First-principles data

B3LYP-D4/C-PCM run on Si–N bond cleavage in Si(NH2)3-NHSi(CH3)3 (a cluster model of SiCN) by OH⁻ in aqueous solution, associative pathway, 3 additional explicit waters, etchant concentration 1 mol/L (remark: this method missed its lab check; ωB97M-V's Si-N barriers are far below those from measured etch rates) finished: rise in G at 25 °C evaluated between the same two points as the ωB97M-V barrier = 85.9 kJ/mol
RPBE//r2SCAN+rVV10 run on bulk solid phase of Y2O3 in Ia-3, etch reaction 1/2 Y2O3(s) + 3 Hacac(g) → Y(acac)3(g) + 1.5 H2O(g) (remark: only r2SCAN+rVV10 has a lab check's verdict) finished: energy change of the overall reaction per etched atom = -0.67 eV
r2SCAN+rVV10 run on OSG network (SiCOH) of composition Si22C22O33H66 with as many CH3 groups as silicon atoms, one H2O molecule, single-cell bottleneck, center-to-nearest-atom distance 1.62 Å in the pristine glass, closest approach 1.94 Å between H and O, evaluated at the transition state (remark: the glass is a bond-switching model) finished: total Bader charge of the molecule = -0.02 e, maximum bond length in the molecule = 0.975 Å, largest shift in position of a host atom = 0.80 Å, E_strain (glass) = 0.18 eV
B2GP-PLYP-D3(BJ)//ωB97X-D3(BJ) run on gas-phase dissociation InMe(tBu) → In(tBu) + CH3 (remark: not checked against measurements) finished: BDE(0 K) = 1.07 eV